formula  space group  system  functional  remark  result
VPd  Pnma, #62  (100)-oriented surface, 9.2 Å thick film  SevenNet-l3i5 (machine-learned potential)  -  surface energy 1.4 J/m²
NiAg7Au4In4  P-43m  -  r2SCAN  -  reflectance at 589 nm 67.49 %; extinction coefficient at 589 nm 3.762; extinction coefficient at 193 nm 1.438
Ba2As  I4/mmm, #139  (100)-oriented surface, 12.3 Å thick film  HSEsol  doubtful: it includes the strain energy of another functional's geometry  surface energy 0.4 J/m²
Hf4O  R-3  neutral Hf vacancy (14-fold site), 30-atom cell, O-rich  SevenNet-0 (machine-learned potential)  -  formation energy 0.4 eV